{"compound": "splitting of surface-bound SiH3Cl into adsorbed SiH2Cl and one hydrogen adatom on the silicon-terminated (10-12) face of TaSi2 precovered with 9.2 chlorine atoms per square nanometer", "system": "supercell area of 1.53 nm²", "method": "rev-vdW-DF2", "remark": "this method missed its lab check on clean surfaces' barriers; the surface itself rearranges; the layer rearranges into a lower form than its reference; the layer has a lower arrangement that the search missed; the barrier may be too high, as the path starts above the reactants' lowest state; counts from the reactant's rearranged layer; the top may be too high, as its layer is in a higher form than the reactant's; may include a further rebuilding of the surface; the layer is metastable", "reaction barrier measured from the adsorbed reactant [eV]": 1.58}
{"compound": "reaction MoH2Cp2* → MoH2(Cp)* + (Cp)* on Si-terminated tetragonal MoSi2(112) precovered with 3.0 (Cp) per nm²", "system": "supercell area of 1.65 nm²", "method": "optB88-vdW//rev-vdW-DF2", "remark": "the same calculation in rev-vdW-DF2 missed its lab check on clean surfaces' barriers; the saddle has no imaginary mode on a rigid slab; the search may have missed a lower arrangement of the layer; a lower path may have been missed; DFT didn't follow the whole path", "reaction barrier measured from the adsorbed reactant [eV]": 1.89, "transition-state energy relative to the gas-phase reactant [eV]": 0.72}
{"compound": "splitting of surface-bound SiHCl3 into adsorbed SiCl3 and one hydrogen adatom on the silicon-terminated (111) face of NiSi2 precovered with 8.7 chlorine atoms per square nanometer", "system": "supercell area of 1.15 nm²", "method": "optB88-vdW//rev-vdW-DF2", "remark": "the same calculation in rev-vdW-DF2 missed its lab check on clean surfaces' barriers; the surface itself rearranges; the barrier may be too high, as the path starts above the reactants' lowest state; the layer rearranges into a higher form than its reference, and a lower one may exist", "reaction barrier measured from the adsorbed reactant [eV]": 2.70}
{"compound": "cleavage of AlCl2F* into AlCl2* + F* on a D0₂₃ ZrAl3(110) slab terminated by Al", "method": "RPBE//rev-vdW-DF2", "reaction barrier measured from the adsorbed reactant [eV]": 0.44, "transition-state energy relative to the gas-phase reactant [eV]": -1.11}
{"compound": "the reaction Al(C2H5)2Cl* → Al(C2H5)2* + Cl* on Al/Cu-terminated θ-CuAl2(101)", "method": "r2SCAN+rVV10//rev-vdW-DF2", "remark": "the same calculation in rev-vdW-DF2 missed its lab check; the top lies below the separated reactants or products", "reaction barrier measured from the adsorbed reactant [eV]": 0.09, "transition-state energy relative to the gas-phase reactant [eV]": -1.58}
{"compound": "reaction Rh(hfac)(CO)2* → Rh(CO)2* + hfac* on Rh(111) precovered with 2.5 I per nm²", "system": "1.57 nm² cell, hfac: hexafluoroacetylacetonate", "method": "rev-vdW-DF2", "remark": "this method missed its lab check on clean surfaces' barriers; the barrier may be too high, as the path starts above the reactants' lowest state", "reaction barrier measured from the adsorbed reactant [eV]": 1.06, "transition-state energy relative to the gas-phase reactant [eV]": -2.22}
{"compound": "elementary step SiH3OC(CH3)(CHC(CH3)(O))(ads) → acac(ads) + SiH3(ads) on the Ir(100) surface", "system": "acac: acetylacetonate", "method": "r2SCAN+rVV10//rev-vdW-DF2", "remark": "the same calculation in rev-vdW-DF2 missed its lab check; a lower, chelated state may have been missed; the path may rise further; it probably has a faster way to split; only an estimate, as no saddle converged; a reactant or product has no intact minimum; further bonds break past the saddle", "reaction barrier measured from the adsorbed reactant [eV]": 0.02}
{"compound": "reaction SiH3N(CH3)2* → N(CH3)2* + SiH3* on Si-terminated IrSi(011) (axes b < a < c) precovered with 7.6 Cl per nm²", "system": "supercell area of 1.57 nm²", "method": "RPBE//rev-vdW-DF2", "remark": "it may split as it lands; the layer rearranges into a higher form than its reference, and a lower one may exist; the reactant is unbound in this method, so this means little", "reaction barrier measured from the adsorbed reactant [eV]": 3.61}
{"compound": "elementary step (CH3)2NNH2* → CH3N(CH2)NH2* + H* on PF3-covered Ru(0001) with 2.9 preadsorbed PF3 per nm²", "system": "supercell area of 1.02 nm²", "method": "rev-vdW-DF2", "remark": "this method missed its lab check on clean surfaces' barriers", "reaction barrier measured from the adsorbed reactant [eV]": 0.69, "difference in gas-referenced transition-state energy between the covered and clean surfaces (covered − clean) [eV]": -0.19}
{"compound": "the reaction CH3N(CH3)CHCH* → N(CH3)2* + C2H2* on Al-terminated NiAl(100)", "method": "RPBE//rev-vdW-DF2", "reaction barrier measured from the adsorbed reactant [eV]": 0.46}
{"compound": "reaction Al(EtCp)Cl2* → Al(EtCp)Cl* + Cl* on Al-terminated Ni2Al3(10-11)", "method": "RPBE//rev-vdW-DF2", "reaction barrier measured from the adsorbed reactant [eV]": 0.48, "transition-state energy relative to the gas-phase reactant [eV]": -0.79}
{"compound": "MoO2Br2* → MoO2Br* + Br* step on Si-terminated Mo3Si(110) at a CH3 precoverage of 7.4 nm⁻²", "system": "supercell area of 1.35 nm²", "method": "RPBE//rev-vdW-DF2", "remark": "the surface itself rearranges; the layer rearranges into a higher form than its reference, and a lower one may exist; the layer has a lower arrangement that the search missed; the reactant is unbound in this method, so this means little", "reaction barrier measured from the adsorbed reactant [eV]": 0.81}
{"compound": "elementary step CH3NH* → CH2NH* + H* on the Al/Cu-terminated η2-CuAl(001) surface, with cell axes ordered b < c < a", "method": "rev-vdW-DF2", "remark": "this method missed its lab check; the saddle is mainly another motion than the bond's breaking", "reaction barrier measured from the adsorbed reactant [eV]": 1.23}
{"compound": "reaction Al(EtCp)(CH3)2* → Al(EtCp)(CH3)* + CH3* on Al/Ir-terminated IrAl(110)", "method": "r2SCAN+rVV10//rev-vdW-DF2", "remark": "the same calculation in rev-vdW-DF2 missed its lab check; an adsorbate's ring lies on the surface, and has nearly left its metal", "reaction barrier measured from the adsorbed reactant [eV]": 0.25}
{"compound": "the reaction Hf(N(CH3)2)3(Cp)* → Hf(N(CH3)2)2(Cp)* + N(CH3)2* on Hf/N-terminated HfN(100)", "method": "r2SCAN+rVV10//rev-vdW-DF2", "remark": "the same calculation in rev-vdW-DF2 missed its lab check; only an estimate, as no saddle converged; the top lies below the separated reactants or products", "reaction barrier measured from the adsorbed reactant [eV]": -0.02, "transition-state energy relative to the gas-phase reactant [eV]": -3.01}
{"compound": "reaction Ru(Me-amd)* → Ru* + Me-amd* on Al/Ru-terminated RuAl(110)", "system": "Me-amd: N,N'-dimethylacetamidinate", "method": "r2SCAN+rVV10//rev-vdW-DF2", "remark": "the same calculation in rev-vdW-DF2 missed its lab check; the slab's lower magnetic state isn't used", "reaction barrier measured from the adsorbed reactant [eV]": 0.74}
{"compound": "the reaction SiH3N(CH3)2* → SiH2N(CH3)2* + H* on Si-terminated MnP-type RhSi(011) (axes b < a < c) precovered with 7.6 Cl per nm²", "system": "1.58 nm² cell", "method": "rev-vdW-DF2", "remark": "this method missed its lab check on clean surfaces' barriers; the layer rearranges into a higher form than its reference, and a lower one may exist", "reaction barrier measured from the adsorbed reactant [eV]": 0.06, "transition-state energy relative to the gas-phase reactant [eV]": -0.92, "difference in gas-referenced transition-state energy between the covered and clean surfaces (covered − clean) [eV]": 0.79}
{"compound": "splitting of surface-bound SiHCl3 into adsorbed SiHCl2 and one chlorine adatom on the silicon-terminated (10-12) face of NbSi2 precovered with 16.3 fluorine atoms per square nanometer", "system": "supercell area of 1.53 nm²", "method": "RPBE//rev-vdW-DF2", "remark": "the surface itself rearranges; the layer has a lower arrangement that the search missed; the barrier may be too high, as the path starts above the reactants' lowest state; the layer rearranges into a higher form than its reference, and a lower one may exist; may include a further rebuilding of the surface; the reactant is unbound in this method, so this means little", "reaction barrier measured from the adsorbed reactant [eV]": 5.60}
{"compound": "the reaction CH2CHCH* → CHCHCH* + H* on Ni/Si-terminated NiSi(010) (axes b < a < c)", "method": "RPBE//rev-vdW-DF2", "reaction barrier measured from the adsorbed reactant [eV]": 0.97}
{"compound": "Ti(C6H6)2* → Ti(C6H6)* + C6H6* on N/Ti-terminated TiN(100)", "method": "optB88-vdW//rev-vdW-DF2", "remark": "the same calculation in rev-vdW-DF2 missed its lab check; the path may rise further; only an estimate, as no saddle converged", "reaction barrier measured from the adsorbed reactant [eV]": 1.89, "transition-state energy relative to the gas-phase reactant [eV]": 0.81}
{"compound": "reaction Mo(cyclo[C(CH2)CHCHCHCHCH])(PhMe)* → Mo(PhMe)* + cyclo[C(CH2)CHCHCHCHCH]* on Mo(110) precovered with 9.1 O per nm²", "system": "supercell area of 1.75 nm²", "method": "rev-vdW-DF2", "remark": "this method missed its lab check on clean surfaces' barriers; the saddle has no imaginary mode on a rigid slab; the saddle is mainly another motion than the bond's breaking", "reaction barrier measured from the adsorbed reactant [eV]": 0.39, "reverse activation barrier from the separately adsorbed products [eV]": 1.25}
{"compound": "loss of one H atom from adsorbed CH3CH(CH3)OH to the Pt(111) surface, leaving CH3CH(CH3)O* and H*", "method": "RPBE//rev-vdW-DF2", "remark": "the reactant is unbound in this method, so this means little", "reaction barrier measured from the adsorbed reactant [eV]": 1.02}
{"compound": "surface step AlH(CH3)2(ads) → AlH(CH3)(ads) + CH3(ads) on Al/Sc-terminated Al3Sc(111) with a preadsorbed Cl coverage of 8.6 nm⁻²", "system": "supercell area of 1.16 nm²", "method": "rev-vdW-DF2", "remark": "this method missed its lab check on clean surfaces' barriers", "reaction barrier measured from the adsorbed reactant [eV]": 1.16}
{"compound": "the reaction CH3N(CH2)CH2CH2N* → CH2N(CH2)CH2CH2N* + H* on Co/Si-terminated CoSi2(110)", "method": "r2SCAN+rVV10//rev-vdW-DF2", "remark": "the same calculation in rev-vdW-DF2 missed its lab check", "reaction barrier measured from the adsorbed reactant [eV]": 1.08}
{"compound": "reaction CH3* → CH2* + H* on Si-terminated tetragonal WSi2(112) precovered with 4.8 CH3 per nm²", "system": "supercell area of 1.24 nm²", "method": "optB88-vdW//rev-vdW-DF2", "remark": "the same calculation in rev-vdW-DF2 missed its lab check on clean surfaces' barriers; the surface itself rearranges", "reaction barrier measured from the adsorbed reactant [eV]": 0.57, "reverse activation barrier from the separately adsorbed products [eV]": 0.78, "difference in gas-referenced transition-state energy between the covered and clean surfaces (covered − clean) [eV]": 0.22}
{"compound": "reaction Al(CH3)* → Al* + CH3* on Al/Rh-terminated RhAl(110) precovered with 5.9 P per nm²", "system": "supercell area of 1.01 nm²", "method": "RPBE//rev-vdW-DF2", "remark": "the surface itself rearranges; the barrier may be too low, as DFT didn't follow the whole path", "reaction barrier measured from the adsorbed reactant [eV]": 1.51, "reverse activation barrier from the separately adsorbed products [eV]": 1.37, "difference in gas-referenced transition-state energy between the covered and clean surfaces (covered − clean) [eV]": -0.12}
{"compound": "reaction RuCl2(CO)3* → RuCl2(CO)2* + CO* on Ru/Si-terminated CsCl-type RuSi(110) precovered with 4.1 I per nm²", "system": "supercell area of 0.97 nm²", "method": "rev-vdW-DF2", "remark": "this method missed its lab check on clean surfaces' barriers", "reaction barrier measured from the adsorbed reactant [eV]": 1.48, "transition-state energy relative to the gas-phase reactant [eV]": -0.29}
{"compound": "reaction Ni(CO)4* → Ni(CO)3* + CO* on Ni-terminated δ-Ni2Si(100) (axes b < a < c) precovered with 7.6 H per nm²", "system": "supercell area of 1.05 nm²", "method": "rev-vdW-DF2", "remark": "this method missed its lab check on clean surfaces' barriers; the layer rearranges into a higher form than its reference, and a lower one may exist; an adsorbed state may be short-lived; it may split as it lands; the barrier may be too high, as the path starts above the reactants' lowest state", "reaction barrier measured from the adsorbed reactant [eV]": 0.52}
{"compound": "the reaction HBr* → Br* + H* on Al-terminated Al3Ta(110) precovered with 7.2 Br per nm²", "system": "1.4 nm² cell", "method": "optB88-vdW//rev-vdW-DF2", "remark": "the same calculation in rev-vdW-DF2 missed its lab check on clean surfaces' barriers; the surface itself rearranges; the layer has a lower arrangement that the search missed; may include a further rebuilding of the surface; the saddle is mainly another motion than the bond's breaking", "reaction barrier measured from the adsorbed reactant [eV]": 0.34}
{"compound": "reaction Ti(CH3CH(CH3)O)* → Ti(CH3C(CH3)O)* + H* on Si/Ti-terminated C54-TiSi2(131) (axes a < b < c)", "method": "RPBE//rev-vdW-DF2", "reaction barrier measured from the adsorbed reactant [eV]": 1.22}
{"compound": "decomposition of *SiI2N(CH3)2 to *N(CH3)2 and *SiI2 over ScSi(010) terminated by both Sc and Si (lattice constants c < a < b)", "method": "rev-vdW-DF2", "remark": "this method missed its lab check; a reactant or product has no intact minimum; further bonds break past the saddle", "reaction barrier measured from the adsorbed reactant [eV]": 0.74}